Simulation summary

WMo$_{3}$N$_{4}$ (P$\bar{6}$m2), ε_[0001] = -4.5%, uniaxial; LDA; average DOS within approximately ±0.2 eV of the Fermi level 0.362 states/eV per atom; energy difference ΔE with respect to the unstrained lattice 47.26 meV atom⁻¹; uniaxial stress σ (positive in tension) -33.84 GPa
Al$_{2}$Ga$_{2}$P$_{3}$As (Pm), at p = 0.5 GPa; HSE06@PBE; computed E$_{g}$ 1.92 eV